First-principles data

CaRh3SiGe [P-6m2] was studied in HSE, where its Hill shear modulus equals 86.78 GPa, its VRH Young's modulus equals 220.4 GPa, its single-crystal elastic constant C11 equals 247.7 GPa, its single-crystal elastic constant C12 equals 75.87 GPa, its single-crystal elastic constant C13 equals 123.8 GPa and its single-crystal elastic constant C33 equals 326.1 GPa.

Within PET-MAD-S 1.6 (machine-learned potential), intermetallic ScNb$_5$ [Cmmm] is found to have a Hill shear modulus of 22.68 GPa, a VRH Young's modulus of 63.92 GPa, a Poisson's ratio from the Hill-averaged bulk and shear moduli of 0.409, a longitudinal acoustic velocity (polycrystalline average) of 4.433 km s⁻¹, a transverse sound velocity v$_t$ of the polycrystalline aggregate of 1.736 km s⁻¹ and a Debye temperature derived from elastic moduli of 220.6 K.

Within GGA-PBEsol, the barium gold cadmium arsenide Ba$_3$Au$_2$Cd$_2$As$_4$ [P$\bar{3}$m1] is found to have a Hill shear modulus of 31.46 GPa, a VRH Young's modulus of 79.54 GPa, a single-crystal elastic constant C11 of 114.8 GPa, a single-crystal elastic constant C12 of 41.80 GPa, a single-crystal elastic constant C13 of 30.78 GPa and a single-crystal elastic constant C33 of 80.40 GPa.

Within PET-OMat-S (machine-learned potential), the potassium calcium magnesium arsenide K$_2$CaMgAs$_2$ [P$\bar{4}$m2] is found to have a Hill shear modulus of 14.54 GPa, a VRH Young's modulus of 36.31 GPa, a single-crystal elastic constant C11 of 51.07 GPa, a single-crystal elastic constant C12 of 9.04 GPa, a single-crystal elastic constant C13 of 14.46 GPa and a single-crystal elastic constant C33 of 39.16 GPa.

Within MACE-MPA-0 (machine-learned potential), As$_3$B$_2$In$_3$P$_2$ [R3m] is found to have a Hill shear modulus of 12.38 GPa, a VRH Young's modulus of 35.03 GPa, a single-crystal elastic constant C11 of 76.62 GPa, a single-crystal elastic constant C12 of 63.53 GPa, a single-crystal elastic constant C13 of 52.77 GPa and a single-crystal elastic constant C33 of 133.1 GPa.

ordered Rb$_{0.5}$Cs$_{0.5}$O$_3$ [Cmmm] was studied in MACE-MPA-0 (machine-learned potential) (remark: doubtful: it relaxed to a cell whose proportions differ from the given one's by over 8%), where its Hill shear modulus equals 5.19 GPa, its VRH Young's modulus equals 13.93 GPa, its Poisson's ratio from the Hill-averaged bulk and shear moduli equals 0.342, its longitudinal acoustic velocity (polycrystalline average) equals 2.645 km s⁻¹, its transverse sound velocity v$_t$ of the polycrystalline aggregate equals 1.298 km s⁻¹ and its Debye temperature derived from elastic moduli equals 156.8 K.

CsKIn2Pb2 [P4mm] was studied in GGA-PBEsol, where its Hill shear modulus equals 8.07 GPa, its VRH Young's modulus equals 20.66 GPa, its single-crystal elastic constant C11 equals 36.32 GPa, its single-crystal elastic constant C12 equals 17.36 GPa, its single-crystal elastic constant C13 equals 8.63 GPa and its single-crystal elastic constant C33 equals 15.81 GPa.

Within PET-OMat-S+D3(BJ) (machine-learned potential), ordered In$_{0.5}$Ga$_{0.5}$S [C2/c] is found to have a Hill shear modulus of 13.83 GPa, a VRH Young's modulus of 34.86 GPa, a highest zone-center phonon frequency of the computed cell of 371.6 cm-1, a Poisson's ratio from the Hill-averaged bulk and shear moduli of 0.260, a longitudinal acoustic velocity (polycrystalline average) of 3.091 km s⁻¹ and a transverse sound velocity v$_t$ of the polycrystalline aggregate of 1.761 km s⁻¹.

Within PET-OMAD-S (machine-learned potential), ordered Zr$_{0.25}$Ti$_{0.75}$S$_2$ [R$\bar{3}$m] is found to have a Hill shear modulus of 29.50 GPa, a VRH Young's modulus of 73.37 GPa, a highest zone-center phonon frequency of the computed cell of 363.9 cm-1, a Poisson's ratio from the Hill-averaged bulk and shear moduli of 0.243, a longitudinal acoustic velocity (polycrystalline average) of 4.992 km s⁻¹ and a transverse sound velocity v$_t$ of the polycrystalline aggregate of 2.907 km s⁻¹.

the strontium platinum hydride Sr$_2$PtH$_4$ [I4/mmm] was studied in SevenNet-l3i5 (machine-learned potential), where its Hill shear modulus equals 19.56 GPa, its VRH Young's modulus equals 49.40 GPa, its single-crystal elastic constant C11 equals 69.28 GPa, its single-crystal elastic constant C12 equals 24.72 GPa, its single-crystal elastic constant C13 equals 15.05 GPa and its single-crystal elastic constant C33 equals 65.15 GPa.

Within PET-OMat-S (machine-learned potential), intermetallic CrFe$_4$Pt [F$\bar{4}$3m] is found to have a Hill shear modulus of 91.66 GPa, a VRH Young's modulus of 227.3 GPa, a single-crystal elastic constant C11 of 253.0 GPa, a single-crystal elastic constant C12 of 92.15 GPa, a single-crystal elastic constant C44 of 100.0 GPa and a Poisson's ratio from the Hill-averaged bulk and shear moduli of 0.240.

CNTaTi [P31m] was studied in PET-OMat-S (machine-learned potential), where its Hill shear modulus equals 111.0 GPa, its VRH Young's modulus equals 286.3 GPa, its single-crystal elastic constant C11 equals 348.1 GPa, its single-crystal elastic constant C12 equals 182.8 GPa, its single-crystal elastic constant C13 equals 113.8 GPa and its single-crystal elastic constant C33 equals 529.7 GPa.

Within GGA-PBEsol, ILiMn$_2$O$_6$ [R3] is found to have a Hill shear modulus of 26.97 GPa, a VRH Young's modulus of 73.26 GPa, a single-crystal elastic constant C11 of 182.6 GPa, a single-crystal elastic constant C12 of 101.0 GPa, a single-crystal elastic constant C13 of 36.58 GPa and a single-crystal elastic constant C33 of 111.7 GPa.

TiZrB4 [P6/mmm] was studied in PET-OMAD-S (machine-learned potential), where its Hill shear modulus equals 224.0 GPa, its VRH Young's modulus equals 503.9 GPa, its single-crystal elastic constant C11 equals 567.2 GPa, its single-crystal elastic constant C12 equals 43.62 GPa, its single-crystal elastic constant C13 equals 105.8 GPa and its single-crystal elastic constant C33 equals 384.1 GPa.

Within MACE-MPA-0 (machine-learned potential), intermetallic MgPd$_4$Zn$_2$Ga [P4/mmm] is found to have a Hill shear modulus of 33.56 GPa, a VRH Young's modulus of 91.44 GPa, a single-crystal elastic constant C11 of 165.7 GPa, a single-crystal elastic constant C12 of 70.40 GPa, a single-crystal elastic constant C13 of 105.3 GPa and a single-crystal elastic constant C33 of 111.6 GPa.

B$_2$O$_3$S$_3$SnZr [P1] was studied in MACE-MPA-0 (machine-learned potential), where its Hill shear modulus equals 19.43 GPa, its VRH Young's modulus equals 48.92 GPa, its Poisson's ratio from the Hill-averaged bulk and shear moduli equals 0.259, its longitudinal acoustic velocity (polycrystalline average) equals 4.024 km s⁻¹, its transverse sound velocity v$_t$ of the polycrystalline aggregate equals 2.295 km s⁻¹ and its Debye temperature derived from elastic moduli equals 295.8 K.

Within GGA-PBEsol, Cd$_2$Hg$_3$STe$_4$ [R3m] is found to have a Hill shear modulus of 14.08 GPa, a VRH Young's modulus of 38.16 GPa, a single-crystal elastic constant C11 of 66.49 GPa, a single-crystal elastic constant C12 of 34.31 GPa, a single-crystal elastic constant C13 of 30.27 GPa and a single-crystal elastic constant C33 of 72.53 GPa.

Within PET-OMat-S (machine-learned potential), the titanium iridium silicide Ti$_2$IrSi$_2$ [Immm] is found to have a Hill shear modulus of 91.49 GPa, a VRH Young's modulus of 234.6 GPa, a Poisson's ratio from the Hill-averaged bulk and shear moduli of 0.282, a longitudinal acoustic velocity (polycrystalline average) of 6.275 km s⁻¹, a transverse sound velocity v$_t$ of the polycrystalline aggregate of 3.458 km s⁻¹ and a Debye temperature derived from elastic moduli of 465.9 K.

Ba4CaS5 [R-3m] was studied in MACE-MPA-0 (machine-learned potential), where its Hill shear modulus equals 26.11 GPa, its VRH Young's modulus equals 65.66 GPa, its single-crystal elastic constant C11 equals 76.75 GPa, its single-crystal elastic constant C12 equals 27.20 GPa, its single-crystal elastic constant C13 equals 30.85 GPa and its single-crystal elastic constant C33 equals 74.78 GPa.

MgO$_4$Te [I$\bar{4}$] was studied in GGA-PBEsol, where its Hill shear modulus equals 5.62 GPa, its VRH Young's modulus equals 14.18 GPa, its single-crystal elastic constant C11 equals 23.97 GPa, its single-crystal elastic constant C12 equals -1.23 GPa and its single-crystal elastic constant C13 equals 7.54 GPa.

Within MACE-MPA-0 (machine-learned potential), the sodium zinc gallium oxide NaZn$_2$GaO$_4$ [I$\bar{4}$2m] is found to have a Hill shear modulus of 33.90 GPa, a VRH Young's modulus of 91.53 GPa, a single-crystal elastic constant C11 of 134.2 GPa, a single-crystal elastic constant C12 of 85.03 GPa, a single-crystal elastic constant C13 of 91.47 GPa and a single-crystal elastic constant C33 of 114.0 GPa.

Within PET-OMat-S (machine-learned potential), Bi$_3$Cs$_3$SSe$_3$Te$_2$ [Cm] is found to have a Hill shear modulus of 14.36 GPa, a VRH Young's modulus of 36.59 GPa, a Poisson's ratio from the Hill-averaged bulk and shear moduli of 0.274, a longitudinal acoustic velocity (polycrystalline average) of 2.814 km s⁻¹, a transverse sound velocity v$_t$ of the polycrystalline aggregate of 1.571 km s⁻¹ and a Debye temperature derived from elastic moduli of 156.5 K.

GeSb$_4$SiZn$_2$ [I$\bar{4}$] was studied in GGA-PBEsol, where its Hill shear modulus equals 30.52 GPa, its VRH Young's modulus equals 77.17 GPa, its single-crystal elastic constant C11 equals 82.71 GPa, its single-crystal elastic constant C12 equals 40.46 GPa, its single-crystal elastic constant C13 equals 40.61 GPa and its single-crystal elastic constant C33 equals 82.00 GPa.

Within r²SCAN, rhombohedral perovskite AlBiO$_3$ is found to have a Hill shear modulus of 77.61 GPa, a VRH Young's modulus of 196.4 GPa, a single-crystal elastic constant C11 of 318.3 GPa, a single-crystal elastic constant C12 of 115.8 GPa and a single-crystal elastic constant C13 of 41.99 GPa.

Within GGA-PBEsol, the gallium aluminum antimonide Ga$_5$AlSb$_6$ [C222] is found to have a Hill shear modulus of 30.93 GPa, a VRH Young's modulus of 77.54 GPa, a Poisson's ratio from the Hill-averaged bulk and shear moduli of 0.253, a Vickers hardness predicted by an empirical model of 4.671 GPa and a longitudinal acoustic velocity (polycrystalline average) of 4.185 km s⁻¹.

Within SevenNet-l3i5 (machine-learned potential), the silver scandium lead oxide AgScPbO$_4$ [I$\bar{4}$] is found to have a Hill shear modulus of 8.55 GPa, a VRH Young's modulus of 24.03 GPa, a single-crystal elastic constant C11 of 43.21 GPa, a single-crystal elastic constant C12 of 36.67 GPa, a single-crystal elastic constant C13 of 44.12 GPa and a single-crystal elastic constant C33 of 69.40 GPa.

intermetallic CrAl$_2$Ga$_2$ [Fmmm] was studied in vdW-DF3-opt1, where its Hill shear modulus equals 70.46 GPa, its VRH Young's modulus equals 169.8 GPa, its highest zone-center phonon frequency of the computed cell equals 428.9 cm-1, its Poisson's ratio from the Hill-averaged bulk and shear moduli equals 0.204, its longitudinal acoustic velocity (polycrystalline average) equals 6.413 km s⁻¹ and its transverse sound velocity v$_t$ of the polycrystalline aggregate equals 3.908 km s⁻¹.

the indium gallium aluminum antimonide In$_4$Ga$_3$AlSb$_8$ [P$\bar{4}$m2] was studied in GGA-PBEsol, where its Hill shear modulus equals 23.65 GPa, its VRH Young's modulus equals 60.66 GPa, its single-crystal elastic constant C11 equals 80.86 GPa, its single-crystal elastic constant C12 equals 23.17 GPa, its single-crystal elastic constant C13 equals 35.44 GPa and its single-crystal elastic constant C33 equals 68.42 GPa.

rhombohedral InGaAl3P5 [#160] was studied in GFN1-xTB (tight binding), where its Hill shear modulus equals 34.26 GPa, its VRH Young's modulus equals 88.37 GPa, its single-crystal elastic constant C11 equals 119.5 GPa, its single-crystal elastic constant C12 equals 46.50 GPa, its single-crystal elastic constant C13 equals 40.68 GPa and its single-crystal elastic constant C33 equals 136.1 GPa.

Within PET-OMAD-S (machine-learned potential), the thallium cadmium rhodium chloride TlCdRhCl$_6$ [P312] is found to have a Hill shear modulus of 7.39 GPa, a VRH Young's modulus of 19.97 GPa, a single-crystal elastic constant C11 of 41.44 GPa, a single-crystal elastic constant C12 of 25.78 GPa, a single-crystal elastic constant C13 of 15.67 GPa and a single-crystal elastic constant C33 of 21.94 GPa.

Within MACE-MPA-0 (machine-learned potential), the scandium zirconium gallium carbide Sc$_2$ZrGaC [P4/mmm] is found to have a Hill shear modulus of 85.42 GPa, a VRH Young's modulus of 203.3 GPa, a single-crystal elastic constant C11 of 215.4 GPa, a single-crystal elastic constant C12 of 54.69 GPa, a single-crystal elastic constant C13 of 50.67 GPa and a single-crystal elastic constant C33 of 243.0 GPa.

LiAl2S3I [Cm] was studied in GGA-PBEsol, where its Hill shear modulus equals 16.32 GPa, its VRH Young's modulus equals 41.72 GPa, its Poisson's ratio from the Hill-averaged bulk and shear moduli equals 0.278, its longitudinal acoustic velocity (polycrystalline average) equals 4.279 km s⁻¹ and its transverse sound velocity v$_t$ of the polycrystalline aggregate equals 2.373 km s⁻¹.